Computed values

## 4H-SiC, Cl_{C}–Ti_{Si} pair, 4H polytype, charge -1, Cs symmetry, atom: the defect's Cl, with 3 Si and 1 Ti as neighbours
DFT-r2SCAN results
remark: the ground state's spin is unsure
highest single-atom vibrational wavenumber with all other atoms frozen: 295 cm⁻¹
single-atom vibrational frequency along the axis of intermediate stiffness with all other atoms frozen: 284 cm⁻¹
lowest principal Einstein frequency of the atom with the rest of the lattice held fixed: 251 cm⁻¹

## alpha-Al2O3 (R-3c), N on O's site next to Zr on Al's site, charge 0, C1 symmetry, atom: the defect's N, with 3 Al and 1 Zr as neighbours
DFT-r2SCAN results
highest single-atom vibrational wavenumber with all other atoms frozen: 901 cm⁻¹
single-atom vibrational frequency along the axis of intermediate stiffness with all other atoms frozen: 738 cm⁻¹
lowest principal Einstein frequency of the atom with the rest of the lattice held fixed: 529 cm⁻¹